{"formula": "LaB6", "sg": "Pm-3m", "case": "(110) surface, 5.8 Å film", "xc": "DFT (PBE)", "electronic DOS in a window of about ±0.2 eV centered on the Fermi energy [states/eV per atom]": 0.464}